Within DFT (LDA), the Hf-Pt-Pb compound HfPt₅Pb₂ [#139] (remark: doubtful: it includes the strain energy of another functional's geometry) is found to have a mixing enthalpy with respect to Pm-3m Hf₃Pb and Pm-3m Pt₃Pb of -168.9 meV atom⁻¹. The (1 1 0) facet of Cd₂ZnSSe₂ [#36] (12.4 Å film) was studied in DFT-PBEsol, where its electron affinity (EA) equals 4.58 eV. Within r²SCAN+rVV10, In3Al2GaP6 [Cm] is found to have a mixing enthalpy with respect to Cm InGaP₂ and Cm InAlP₂ of 0.580 meV atom⁻¹. Within hybrid DFT (HSE06), the (110) surface of K2MnHgCl6 [P-1] (10.8 Å film) (remark: not the ground state) is found to have a mean nearest-neighbour (NN) spacing of 2.521 Å, a slab thickness between the outermost nuclei of 10.44 Å and a min. internuclear distance of 2.316 Å. Within DFT (r2SCAN), a neutral Mg vacancy (site 4 of 7) in Mg14YSn [Amm2] (32-atom cell, from the pure elements) is found to have a ΔEf of 1.02 eV. The (0001) surface of PuCl3 [P63/m] (8.3 Å film) was studied in DFT-PBEsol (remark: doubtful), where its DOS near EF (about ±0.2 eV) equals 1.909 states/eV per atom and its degree of spin polarisation around EF equals 100 %. Within DFT (r2SCAN), the cesium potassium molybdenum chloride Cs₂KMoCl₆ [#225] is found to have a V/N of 31.7 Å³ per atom. Within HISS, the (11-20) surface of InAl4As4Sb [R3m] (4.1 Å film) is found to have a theoretical smallest direct gap of 2.780 eV. A neutral Zr monovacancy (V_Zr) in ordered Zr₀.₅Ti₀.₅Zn₂ [#216] (24-atom cell) was studied in v2-sregTM (remark: doubtful), where its cell spin magnetic moment equals 7.205 Bohr magnetons. Within DFT-PBEsol, Fr4HfTe4 [I-42m] is found to have a stiffness matrix element C13 of 6.87 GPa, a stiffness matrix element C33 of 29.33 GPa, a stiffness matrix element C44 of 2.14 GPa, a ν (Hill average) of 0.346, a longitudinal sound velocity vl (polycrystalline) of 1.794 km s⁻¹ and a polycrystalline transverse sound velocity of 0.870 km s⁻¹. the potassium scandium thallium iodide KScTl₂I₆ [#146] was studied in DFT (r2SCAN), where its unit-cell edge length a equals 8.519 Å and its lattice constant c equals 21.43 Å. Within DFT (LDA), the (1 1 0) facet of Sr-Ca-Ag compound SrCaAg [#12] (4.0 Å film) is found to have an electron work function of 1.72 eV. The (1 0 0) facet of potassium nickel oxide K₃NiO₂ [#136] (9.0 Å film) was studied in DFT (r2SCAN), where its magnetization M equals 0.17 μB per atom. Gd substituting for Y (4-fold site) in Y3Si2 [P4/mbm] (1 in 18) was studied in DFT-PBEsol, where its unit-cell edge length a equals 7.436 Å, its lattice constant c equals 4.157 Å, its average nearest-neighbor distance at the 4-coordinate dopant site equals 2.994 Å and its change in cell volume per atom equals 0.089 %. Within DFT (r2SCAN), half-Heusler TiCoAs [#216] is found to have a V/N of 14.4 Å³ per atom. Within SevenNet-0+D3(BJ) (machine-learned potential), MgZnSiO4 [P2/m] is found to have a V/N of 9.0 Å³ per atom. Within DFT (r2SCAN), Mg incorporated on the Pd sublattice (Mg_Pd) in L12 VPd₃ (1 in 24) (remark: doubtful) is found to have a substitution energy E_sub of -0.46 eV. A neutral Te monovacancy (V_Te) (site 1 of 5) in ordered Sb₂Se₀.₅Te₂.₅ [#8] (30-atom cell, from the pure elements) was studied in r²SCAN+D3(BJ), where its ΔEf equals 1.58 eV. Within hybrid DFT (HSE06), the (0 1 0) facet of La-Al-Sn compound La₃Al₂Sn₂ [#71] (6.8 Å film) is found to have an electron work function of 3.54 eV. Ag substituting for Cd in NiCdF6 [R-3] (1 in 4) was studied in PBEsol+SOC, where its cell spin magnetic moment equals 0.993 Bohr magnetons, its highest spin magnetic moment among all atomic sites equals 0.491 Bohr magnetons and its maximum absolute local orbital moment equals 0.104 Bohr magnetons. Within MACE-MPA-0 (machine-learned potential), the Hf-Ag-Au-Cu compound Hf₄AgAu₃Cu₁₆ [#215] is found to have a V/N of 14.0 Å³ per atom. Within DFT (r2SCAN), the (1 1 0) facet of half-Heusler YbPdBi (9.4 Å film) is found to have an electron work function of 3.78 eV. Nb incorporated on the Mo sublattice (Nb_Mo) in vanadium tantalum molybdenum oxide VTaMo₂O₁₀ [#99] (1 in 4) was studied in hybrid DFT (HSE06), where its cell spin magnetic moment equals 2.344 Bohr magnetons and its highest spin magnetic moment among all atomic sites equals 0.798 Bohr magnetons. Ir substituting for Pt (site 1 of 3) in Y2Pt4Al3Sn [C222] (1 in 12) was studied in MS1, where its DOS near EF (about ±0.4 eV) equals 0.430 states/eV per atom.